Compound  Space group  Case  Method  Surface energy γ̄ (mean of top and bottom surfaces) [J m⁻²]  Directionally averaged mean tensile surface stress f [N/m]
Ca2SnGe2(110) surface  #127  Ca-terminated, with 2 Sn beneath and, on the other side, Ge-terminated, with Ca2Ge2 beneath  DFT (r2SCAN)  0.69  0.9